Calculated properties

The etch step Cl2(g) → Cl (held as an anion, near the surface but with no covalent bond to it) + Cl (on the site's own Si and its neighbour Si), with the surface's Si-Si parted (the first reaction of Cl2 near the Si-Ge back bond of (*Ge)(*Si)(*SiCl)SiCl; Ge in place of one of the site's Si neighbours) on Si(100)-(2×1), with one Cl on each dimer atom (1.18 nm² cell) was studied in HSE06-D3(BJ)//r²SCAN+rVV10 (remark: not checked against measurements), where its adsorption energy ΔE_ads of the unreacted species (more negative = more strongly bound) equals -0.18 eV and its ΔE (separated reactants → product) equals -0.01 eV.

The reaction O-SiH(NMe2)2* + tBuOH → O-SiH(NMe2)(OtBu)* + HNMe2 (co-reactant's ligand exchange; following O-H* + SiH(NMe2)3 → O-SiH(NMe2)2* + HNMe2; the grafted Si is bonded to one O of the surface) on (101) face of α-cristobalite (SiO2) bearing 4.9 single silanols (≡Si–OH) per square nanometre (1.63 nm² cell) was studied in HSE06-D3(BJ)//r²SCAN+rVV10 (remark: not checked against measurements), where its binding energy of the reactant to the surface (negative if bound) equals -0.88 eV, its net energy change from isolated reactants to isolated products equals -0.41 eV, its E_rxn at the preferred site among those considered (non-interacting reactants to non-interacting products) equals -0.62 eV, its reaction energy ΔE from non-interacting reactants to adsorbed products, desorption not included equals -0.80 eV and its energy change on desorption of the product molecule (adsorbed → gas) equals 0.39 eV.

The ligand transfer F* + HI → I* + HF, which hands I to a top Al atom (originally bonded to 5 F) on α-AlF3(01-12) at the pentacoordinated surface site (1.92 nm² cell) was studied in r²SCAN+rVV10 (remark: not checked against measurements), where its adsorption energy E_ads prior to reaction, with negative values for exothermic adsorption equals -0.84 eV and its energy of reaction between the separated reactants and the separated products equals 0.54 eV.

Within RPBE//r²SCAN+rVV10, the reaction O-H* + Si2Cl6 → O-Si(SiCl3)Cl2* + HCl (first ligand exchange; SiCl3 = trichlorosilyl) on hydroxylated m-ZrO2(-111) with 2.3 terminal OH, 2.3 bridging OH and 2.3 H2O per nm² (1.33 nm² cell) (remark: not checked against measurements) is found to have a binding energy of the reactant to the surface (negative if bound) of 0.36 eV and an E_rxn at the preferred site among those considered (non-interacting reactants to non-interacting products) of 0.59 eV.

The reaction Zr(NMe2)4 → Zr(NMe2)3* + NMe2* (dissociative adsorption) on clean monoclinic HfO2(-111) (1.31 nm² cell) was studied in ωB97M-V//r²SCAN+rVV10 (remark: not checked against measurements), where its E_ads of the unreacted molecule (negative = bound) equals -4.21 eV and its reaction energy for the lowest-energy site found, from separated reactants to product equals -4.47 eV.

The reaction Ga(C2H5)3(g) + NH2* → NH(Ga(C2H5)2)* + C2H6(g) (exchange with a surface group; the two bonds swap partners) at a surface Al atom on otherwise clean (10-10)-oriented AlN surface (a neighbouring N bears H, 1.23 nm² cell) was studied in ωB97M-V//r²SCAN+rVV10 (remark: not checked against measurements), where its E_ads of the unreacted molecule (negative = bound) equals -2.20 eV, its E(separated products) − E(separated reactants) equals -1.72 eV, its product-complex energy relative to the separated reactants (products adsorbed, not yet desorbed) equals -2.01 eV and its energy needed to release the adsorbed product into the gas phase equals 0.29 eV.

The reaction O-H* + InMe2Cl → O-InMeCl* + CH4 (first ligand exchange) on hydroxylated bixbyite In2O3(111), with 3.4 bridging OH per nm² (1.78 nm² cell) was studied in r²SCAN+rVV10 (remark: not checked against measurements), where its E_ads of the unreacted molecule (negative = bound) equals -2.19 eV, its E(separated products) − E(separated reactants) equals -2.19 eV, its product-complex energy relative to the separated reactants (products adsorbed, not yet desorbed) equals -2.31 eV and its energy needed to release the adsorbed product into the gas phase equals 0.12 eV.

The etch step (*Ge)GeH2F + HF(g) → *GeH + GeH2F2(g) (HF breaking the last Ge-Ge back bond) on Ge(111) surface with each topmost Ge atom bonded to one H atom (1.25 nm² cell) was studied in HSE06-D3(BJ)//r²SCAN+rVV10 (remark: not checked against measurements), where its adsorption energy ΔE_ads of the unreacted species (more negative = more strongly bound) equals -0.38 eV, its net energy change from isolated reactants to isolated products equals 0.15 eV, its adsorbed product complex energy with respect to the isolated reactants equals -0.01 eV and its energy required to desorb the volatile reaction product equals 0.16 eV.

Within HSE06-D3(BJ)//r²SCAN+rVV10, the etch step H(g) → H (on the site's own Si), with the surface's N-Si parted (the first reaction of H• near the Si-N back bond (to *NH) of (*N)2(*NH)SiF) on (0001) surface of β-Si3N4 terminated by F (6.0 nm⁻²) and NH (6.0 nm⁻²) (1.50 nm² cell) (remark: not checked against measurements) is found to have an adsorption energy ΔE_ads of the unreacted species (more negative = more strongly bound) of -0.03 eV and a ΔE (separated reactants → product) of 1.35 eV.

The reaction O-H* + ZrCl4 → O-ZrCl3* + HCl (first ligand exchange) on amorphous InGaZnO4 with a surface OH density of 6.9 nm⁻² (1.16 nm² cell) was studied in r²SCAN+rVV10 (remark: not checked against measurements; includes a rearrangement of the surface; one patch of a glass that a learned potential made; other bonds change too), where its binding energy of the reactant to the surface (negative if bound) equals -2.96 eV.

Within rev-vdW-DF2//r²SCAN+rVV10, the reaction Zn(C2H5)2(g) → ZnC2H5* + C2H5* (dissociative adsorption) at the two atoms of one dimer (bare As and bare As) on clean GaAs(001)-β2(2×4) (the dimer is a top one, 2.55 nm² cell) (remark: not checked against measurements) is found to have an E_ads of the unreacted molecule (negative = bound) of -0.54 eV and a reaction energy ΔE, separated reactants → product of -0.99 eV.

Within HSE06-D3(BJ)//r²SCAN+rVV10, the ligand transfer F* + SiCl2(CH3)2 → Cl* + SiFCl(CH3)2, which hands Cl to a top Hf atom (originally bonded to 6 F) on (-111) HfF4 (1.78 nm² cell) (remark: not checked against measurements) is found to have an adsorption energy E_ads prior to reaction, with negative values for exothermic adsorption of -0.59 eV, an energy of reaction between the separated reactants and the separated products of -0.26 eV, a final-state energy before desorption, relative to the separated reactants of -0.49 eV and an energy of the desorbed gaseous product relative to its adsorbed state of 0.23 eV.

Within rev-vdW-DF2//r²SCAN+rVV10, the etch step (*Ge)(*Si)(*SiH)GeF + HF(g) → (*Ge)(*Si)GeF2 + *SiH2 (HF breaking the Ge-Si dimer bond) on hydrogen-passivated Si0.5Ge0.5(100)-2×1 surface with a single H bonded to every dimer atom (at the Ge that starts bonded to F at 1.77, Si at 2.40, Si at 2.46 and Ge at 2.44 Å, whose 2.46 Å bond breaks, 1.22 nm² cell) (remark: not checked against measurements; one random arrangement of the alloy) is found to have an adsorption energy ΔE_ads of the unreacted species (more negative = more strongly bound) of -0.52 eV and a ΔE (separated reactants → product) of -0.69 eV.

Within ωB97M-V//r²SCAN+rVV10, the reaction CCl4(g) → CCl3* + Cl* (dissociative adsorption; CCl3 goes to the Sb atom and Cl to the Ga atom) at two bonded surface atoms (bare Ga and bare Sb) on GaSb(110) surface without adsorbates (1.58 nm² cell) (remark: not checked against measurements) is found to have an E_ads of the unreacted molecule (negative = bound) of -0.51 eV and a reaction energy ΔE, separated reactants → product of -2.22 eV.

The ligand transfer O* + COF2 → O-COF* + F*, which hands F to a top Al atom (originally bonded to 3 O) on bare α-Al2O3(0001) (1.37 nm² cell) was studied in HSE06-D3(BJ)//r²SCAN+rVV10 (remark: not checked against measurements), where its adsorption energy E_ads prior to reaction, with negative values for exothermic adsorption equals -1.20 eV, its ΔE_rxn (separated reactants → product) equals -2.09 eV and its energy of reaction at the most stable site found, referenced to the separated reactants equals -2.65 eV.

The reaction Ga(CH3)3(g) → Ga(CH3)2* + CH3* (dissociative adsorption; Ga(CH3)2 goes to the N rest atom and CH3 to the In adatom) at an adatom and the nearest rest atom (bare In and bare N) on clean InN(000-1)-(2×2) surface with In adatoms (1.30 nm² cell) was studied in RPBE//r²SCAN+rVV10 (remark: not checked against measurements), where its E_ads of the unreacted molecule (negative = bound) equals -0.61 eV and its reaction energy ΔE, separated reactants → product equals -1.95 eV.

The reaction O-Sn(NMe2)3* + O3 → O-Sn(NMe2)2(NMeCH2-OOOH)* (oxidant's insertion; following O-H* + Sn(NMe2)4 → O-Sn(NMe2)3* + HNMe2; the grafted Sn is bonded to one O and one OH of the surface) on hydroxylated rutile SnO2(110), with 4.7 terminal OH and 4.7 bridging OH per nm² (1.29 nm² cell) was studied in RPBE//r²SCAN+rVV10 (remark: not checked against measurements; an electron probably moves on adsorption; sensitive to the slab's thickness; the starting surface has a lower form; the surface has already gained unpaired spins), where its E_ads of the unreacted molecule (negative = bound) equals -0.16 eV.

Within RPBE//r²SCAN+rVV10, the reaction W(CO)6 → W(CO)5* + CO* (dissociative adsorption) on bare Ag(111) (1.15 nm² cell) (remark: not checked against measurements) is found to have an E_ads of the unreacted molecule (negative = bound) of 0.36 eV, a reaction energy ΔE, separated reactants → product of 1.61 eV and a reaction energy for the lowest-energy site found, from separated reactants to product of 1.38 eV.

The reaction Te(C2H5)2(g) → TeC2H5* + C2H5* (dissociative adsorption; TeC2H5 goes to the In atom and C2H5 to the As atom) at two bonded surface atoms (bare In and bare As) on InAs(110) surface without adsorbates (1.57 nm² cell) was studied in RPBE//r²SCAN+rVV10 (remark: not checked against measurements), where its E_ads of the unreacted molecule (negative = bound) equals -0.21 eV and its reaction energy ΔE, separated reactants → product equals -0.31 eV.

The reaction SiH2Cl2(g) → SiH2Cl* + Cl* (dissociative adsorption; SiH2Cl goes to the P atom and Cl to the Ge atom) at the two atoms of one dimer (bare Ge and bare P) on Ge(001)-(2×1):H surface, apart from the reacting sites (2.56 nm² cell) was studied in rev-vdW-DF2//r²SCAN+rVV10 (remark: not checked against measurements), where its E_ads of the unreacted molecule (negative = bound) equals -0.36 eV and its reaction energy ΔE, separated reactants → product equals -0.38 eV.

Within HSE06-D3(BJ)//r²SCAN+rVV10, the ligand transfer F* + SiCl2(CH3)2 → Cl* + SiFCl(CH3)2, which hands Cl to a top Zr atom (originally bonded to 6 F) on amorphous ZrF4 (1.39 nm² cell) (remark: not checked against measurements; one site of one small amorphous model) is found to have an adsorption energy E_ads prior to reaction, with negative values for exothermic adsorption of -0.57 eV, an energy of reaction between the separated reactants and the separated products of -0.19 eV, a final-state energy before desorption, relative to the separated reactants of -0.84 eV and an energy of the desorbed gaseous product relative to its adsorbed state of 0.65 eV.

The ligand transfer O* + MoF6 → O-MoF5* + F*, which hands F to a top Ti atom (originally bonded to 5 O) on clean TiO2(110) (rutile) (1.15 nm² cell) was studied in HSE06-D3(BJ)//r²SCAN+rVV10 (remark: not checked against measurements; its electronic state is in doubt; sensitive to the slab's thickness), where its adsorption energy E_ads prior to reaction, with negative values for exothermic adsorption equals -0.82 eV.

Within r²SCAN+rVV10, the etch step CHF3(g) → CHF2 (on 1 La and 1 O) + F (on 3 La), with the surface's La-O formed (CHF3 breaking its C-F bond) on bare hexagonal La2O3(0001) (1.20 nm² cell) (remark: not checked against measurements) is found to have an adsorption energy ΔE_ads of the unreacted species (more negative = more strongly bound) of -0.39 eV and a ΔE (separated reactants → product) of -2.04 eV.

Within r²SCAN+rVV10, the ligand transfer F* + AlCl(CH3)2 → CH3* + AlFCl(CH3), which hands CH3 to a top Ba atom (originally bonded to 7 F) on (111) BaF2 (1.48 nm² cell) (remark: not checked against measurements) is found to have an adsorption energy E_ads prior to reaction, with negative values for exothermic adsorption of -2.17 eV, an energy of reaction between the separated reactants and the separated products of 1.17 eV, a final-state energy before desorption, relative to the separated reactants of -1.27 eV and an energy of the desorbed gaseous product relative to its adsorbed state of 2.43 eV.

The reaction O-H* + Si2Cl6 → O-Si(SiCl3)Cl2* + HCl (first ligand exchange; SiCl3 = trichlorosilyl) on GaN(0001) surface with OH on three out of every four top Ga atoms and H2O on the fourth (1.05 nm² cell) was studied in HSE06-D3(BJ)//r²SCAN+rVV10 (remark: not checked against measurements; a more strongly bound state lies off this path; other bonds change too; the polar slab has an unscreened field), where its E_ads of the unreacted molecule (negative = bound) equals -0.82 eV.

Within r²SCAN+rVV10, the reaction O-H* + TiCl4 → O-TiCl3* + HCl (first ligand exchange) on TiN(111), with a full layer of O in the places of the next N, and H on one O in three (0.93 nm² cell) (remark: not checked against measurements) is found to have an E_ads of the unreacted molecule (negative = bound) of -0.91 eV, an energy change from the separated reactants to the separated products, at the energetically preferred site found of -0.53 eV and a product-complex energy relative to the separated reactants (products adsorbed, not yet desorbed) of -0.68 eV.

The etch step (*C)2(*CF)CF + H(g) → (*C)(*CF)CHF + *C• (H• breaking the C-C back bond) on mono-F diamond(100)-(2×1), one F per dimer atom (1.01 nm² cell) was studied in HSE06-D3(BJ)//r²SCAN+rVV10 (remark: not checked against measurements), where its adsorption energy E_ads prior to reaction, with negative values for exothermic adsorption equals -0.02 eV and its ΔE_rxn (separated reactants → product) equals 1.44 eV.